Simulation summary

Compound & Space group & Case & Functional & Remark & Result \\
\hline
orthorhombic TaW & Cmmm & biaxially strained by -2.4% in the (100) plane & r2SCAN & - & density of states within about 0.2 eV of the Fermi level 0.637 states/eV per atom; mean Fermi velocity 7.129 10⁵ m/s \\
rhombohedral V2CSi & R-3m & biaxially strained by +2.25% in the (0001) plane & PW91 & doubtful: the average over energy may be far from the value at the Fermi level itself, and can even change the other way & density of states within about 0.2 eV of the Fermi level 1.035 states/eV per atom \\
cubic MoHg6 & Fm-3m & - & WC & doubtful & density of states within about 0.2 eV of the Fermi level 0.381 states/eV per atom \\
monoclinic germanium carbide & Pm & - & PBEsol+SOC & - & density of states within about 0.2 eV of the Fermi level 0.230 states/eV per atom \\
VWGe2Si2 & P4/mmm & +2% biaxial strain in the (001) plane & PBEsol & - & density of states within about 0.2 eV of the Fermi level 0.355 states/eV per atom; energy relative to the unstrained cell 12.88 meV/atom; mean in-plane stress, positive in tension 7.616 GPa \\
orthorhombic ordered In0.75Al0.25P & Pmmm & - & WC & - & density of states within about 0.2 eV of the Fermi level 0.332 states/eV per atom \\
GaGeSbTe4 & I-4m2 & - & LDA & - & density of states within about 0.2 eV of the Fermi level 0.486 states/eV per atom \\
Ag2Cd & I4/mmm & -1.5% biaxial strain in the (001) plane & PBEsol & - & density of states within about 0.2 eV of the Fermi level 0.289 states/eV per atom; mean in-plane stress, positive in tension -1.345 GPa \\
LaPt3B & Pm-3m & at 4 GPa & r2SCAN & - & density of states within about 0.2 eV of the Fermi level 0.680 states/eV per atom; elastic constant C11 242.5 GPa; elastic constant C12 158.8 GPa; elastic constant C44 -51.14 GPa \\
monoclinic TiPt3Si4 & Pm & biaxially strained by +3% in the (001) plane & PBEsol & doubtful: the average over energy may be far from the value at the Fermi level itself, and can even change the other way & density of states within about 0.2 eV of the Fermi level 0.569 states/eV per atom \\
hexagonal nickel selenide & - & biaxially strained by +1% in the (0001) plane & PBE & - & density of states within about 0.2 eV of the Fermi level 0.739 states/eV per atom; energy relative to the unstrained cell 1.776 meV/atom; mean in-plane stress, positive in tension 1.838 GPa \\
orthorhombic CoNi3B2 & Fmm2 & - & r2SCAN & - & density of states within about 0.2 eV of the Fermi level 0.530 states/eV per atom; spin polarisation near the Fermi level -15.36 %; largest spin moment on one atom 1.367 μB \\
rhombohedral RuNi & R-3m & biaxially strained by +1.5% in the (0001) plane & AM05 & - & density of states within about 0.2 eV of the Fermi level 1.451 states/eV per atom; mean Fermi velocity 3.471 10⁵ m/s \\
rhombohedral GeSiCSn & R3m & [0001] axis strained by +2%, remaining dimensions unchanged & rSCAN & - & density of states within about 0.2 eV of the Fermi level 0.033 states/eV per atom \\
tetragonal MnFePtNi5 & P4/mmm & -3% (100) biaxial strain, out-of-plane dimension fixed & PBEsol & - & density of states within about 0.2 eV of the Fermi level 0.888 states/eV per atom; spin polarisation near the Fermi level -19.56 %; largest spin moment on one atom 3.107 μB; energy relative to the unstrained cell 34.06 meV/atom; mean in-plane stress, positive in tension -16.88 GPa \\
ZrTiN2 & R-3m & - & PBE & - & density of states within about 0.2 eV of the Fermi level 0.409 states/eV per atom; mean Fermi velocity 6.477 10⁵ m/s; energy relative to the C2/m structure -4.63 meV/atom \\
GaAl & P-3m1 & +3.6% biaxial strain in the (0001) plane, other dimensions held & PBE & - & density of states within about 0.2 eV of the Fermi level 0.411 states/eV per atom; mean in-plane stress, positive in tension 4.084 GPa \\
CsCl-type CuZr & - & biaxially strained by -1.5% in the (111) plane & PBEsol & - & density of states within about 0.2 eV of the Fermi level 1.298 states/eV per atom; mean Fermi velocity 3.136 10⁵ m/s; spin polarisation near the Fermi level -4.60 %; largest spin moment on one atom 0.115 μB; energy relative to the unstrained cell 4.129 meV/atom; mean in-plane stress, positive in tension -2.941 GPa \\
Pt2InSb & Pmn21 & - & rev-vdW-DF2 & - & density of states within about 0.2 eV of the Fermi level 0.331 states/eV per atom \\
tetragonal Pt2NI & P-4m2 & - & PBEsol & - & density of states within about 0.2 eV of the Fermi level 0.451 states/eV per atom; mean Fermi velocity 2.634 10⁵ m/s; elastic constant C11 139.6 GPa; elastic constant C12 81.12 GPa; elastic constant C13 132.2 GPa; elastic constant C33 218.9 GPa \\
L10 PtNi & P4/mmm & at a pressure of 4 GPa & PBEsol & - & density of states within about 0.2 eV of the Fermi level 1.884 states/eV per atom \\
Pb3C2Ge & P3m1 & - & PBEsol & doubtful: the k-mesh, or the interpolation on it, may be too coarse & density of states within about 0.2 eV of the Fermi level 0.228 states/eV per atom \\
rhombohedral Ti4C3N & R-3m & - & PBE & - & density of states within about 0.2 eV of the Fermi level 0.207 states/eV per atom \\
rhombohedral Li2Sn2C3 & R3m & +1.6% (0001) biaxial strain, out-of-plane dimension fixed & r2SCAN & - & density of states within about 0.2 eV of the Fermi level 0.332 states/eV per atom \\
rock-salt HfN & Fm-3m & - & optB88-vdW & - & density of states within about 0.2 eV of the Fermi level 0.307 states/eV per atom; mean Fermi velocity 10.77 10⁵ m/s \\
HfNbAlC & P-3m1 & +3% uniaxial strain along [0001] & PBE & - & density of states within about 0.2 eV of the Fermi level 0.351 states/eV per atom; energy relative to the unstrained cell 9.763 meV/atom; uniaxial stress, positive in tension 6.525 GPa \\
rock-salt ScN & Fm-3m & -3.6% uniaxial strain along [110] & AM05 & - & density of states within about 0.2 eV of the Fermi level 0.035 states/eV per atom; energy relative to the unstrained cell 19.29 meV/atom; uniaxial stress, positive in tension -15.60 GPa \\
alpha-tin & - & - & AM05 & - & density of states within about 0.2 eV of the Fermi level 0.068 states/eV per atom \\
Ti3Ta2Pt4Cu & P4mm & - & LDA & - & density of states within about 0.2 eV of the Fermi level 0.943 states/eV per atom \\
tetragonal Cu2FeGeTe4 & I-42m & at a pressure of 4 GPa & PBEsol & - & density of states within about 0.2 eV of the Fermi level 0.466 states/eV per atom; spin polarisation near the Fermi level -36.15 %; largest spin moment on one atom 2.674 μB \\
FeCoNi2 & Cm & +1% biaxial strain in the (001) plane & LDA & doubtful & density of states within about 0.2 eV of the Fermi level 1.055 states/eV per atom; mean Fermi velocity 2.550 10⁵ m/s; spin polarisation near the Fermi level -54.89 %; largest spin moment on one atom 2.379 μB; energy relative to the unstrained cell 2.331 meV/atom \\
orthorhombic CoCdB2 & Amm2 & at a pressure of 7.5 GPa & LDA & - & density of states within about 0.2 eV of the Fermi level 0.511 states/eV per atom; mean Fermi velocity 3.085 10⁵ m/s \\